DFT results

With B2GP-PLYP-D3(BJ)//ωB97X-D3(BJ), we obtain for gaseous WF(NH2) (name: amidofluorotungsten) (remark: not checked against measurements; a ground state's spin is unsure) a vertical ionization energy of 7.60 eV, an adiabatic ionization energy of 7.47 eV, a vertical electron affinity of 0.17 eV and an adiabatic electron affinity of 0.80 eV.
Calculations on gaseous ZrCpBr2 (name: dibromo(cyclopentadienyl)zirconium) with r2SCAN-D4//ωB97X-D3(BJ) (remark: not checked against measurements) yield a vertical ionization energy of 6.88 eV, an adiabatic ionization energy of 6.84 eV and a vertical electron affinity of 0.82 eV.
Calculations on gaseous nacnac (name: the neutral radical of the N,N'-dimethyl-2,4-pentanediiminato ligand) with B2GP-PLYP-D3(BJ)//ωB97X-D3(BJ) (remark: not checked against measurements; spin-contaminated) yield a vertical ionization energy of 7.52 eV, an adiabatic ionization energy (the cation is rearranged) of 4.25 eV, a vertical electron affinity of 1.44 eV and an anion vertical detachment energy of 2.03 eV.
With CCSD(T)//ωB97X-D3(BJ), we obtain for gaseous GaBr3(C2H4) (name: tribromo(ethylene)gallium) (remark: not checked against measurements) a vertical ionization energy of 10.40 eV, an adiabatic ionization energy of 9.72 eV, a vertical electron affinity of -0.01 eV, an adiabatic electron affinity of 2.11 eV and an anion vertical detachment energy of 3.35 eV.
Calculations on gaseous FeOBr (name: bromooxoiron) with ωB97M-V//ωB97X-D3(BJ) (remark: not checked against measurements; spin-contaminated) yield a vertical ionization energy of 10.62 eV.
With B2GP-PLYP-D3(BJ)//ωB97X-D3(BJ), we obtain for gaseous NiF(OH) (name: fluoro(hydroxo)nickel) (remark: not checked against measurements; an electronic state is unsure) a vertical ionization energy of 11.51 eV.
With B2GP-PLYP-D3(BJ)//ωB97X-D3(BJ), we obtain for gaseous Si(NHtBu) (name: (tert-butylamido)silicon) (remark: not checked against measurements) a vertical ionization energy of 6.33 eV and an adiabatic ionization energy of 6.21 eV.
With CCSD(T)//ωB97X-D3(BJ), we obtain for gaseous RhOCl (name: chlorooxorhodium) (remark: not checked against measurements) a vertical ionization energy of 10.05 eV, an adiabatic electron affinity of 2.94 eV and an anion vertical detachment energy of 3.16 eV.
Calculations on gaseous TaEt (name: ethyltantalum) with ωB97M-V//ωB97X-D3(BJ) (remark: not checked against measurements) yield a vertical ionization energy of 6.90 eV, an adiabatic ionization energy (the cation is rearranged) of 6.71 eV, a vertical electron affinity of 0.36 eV, an adiabatic electron affinity of 0.47 eV and an anion vertical detachment energy of 0.53 eV.
Calculations on gaseous Ga(NEt2) (name: (diethylamido)gallium) with ωB97M-V//ωB97X-D3(BJ) yield a vertical ionization energy of 7.73 eV.
With PBE0-D3(BJ)//ωB97X-D3(BJ), we obtain for gaseous MoCp2Cl2 (name: dichlorobis(cyclopentadienyl)molybdenum) (remark: not checked against measurements) a vertical ionization energy of 6.80 eV, an adiabatic ionization energy of 6.50 eV, a vertical electron affinity of 0.28 eV, an adiabatic electron affinity (the anion is in loosely held pieces) of 1.58 eV and an anion vertical detachment energy (the anion is in loosely held pieces) of 3.15 eV.
With PBE0-D3(BJ)//ωB97X-D3(BJ), we obtain for gaseous Te(iPr)F (name: fluoro(isopropyl)tellurium) (remark: not checked against measurements) a vertical ionization energy of 8.19 eV, an adiabatic ionization energy of 8.12 eV, a vertical electron affinity of 0.31 eV, an adiabatic electron affinity of 1.02 eV and an anion vertical detachment energy of 1.92 eV.
With PBE0-D3(BJ)//ωB97X-D3(BJ), we obtain for gaseous BHEt2 (name: diethylborane) a vertical ionization energy of 10.17 eV and an adiabatic ionization energy of 9.33 eV.
With PBE0-D3(BJ)//ωB97X-D3(BJ), we obtain for gaseous As(NCO)3 (name: tris(isocyanato)arsine) (remark: not checked against measurements) a vertical ionization energy of 10.37 eV, an adiabatic ionization energy of 9.77 eV, an adiabatic electron affinity of 1.68 eV and an anion vertical detachment energy of 3.81 eV.
With r2SCAN-D4//ωB97X-D3(BJ), we obtain for gaseous SiO2 (name: silicon dioxide) (remark: this method's mean absolute error is over its lab check's limit) a vertical ionization energy of 12.39 eV.
With B2GP-PLYP-D3(BJ)//ωB97X-D3(BJ), we obtain for gaseous RuF3(OH) (name: trifluoro(hydroxo)ruthenium) (remark: not checked against measurements; a ground state's spin is unsure) a vertical ionization energy of 12.08 eV, an adiabatic ionization energy of 10.39 eV, a vertical electron affinity of 3.63 eV and an adiabatic electron affinity of 3.97 eV.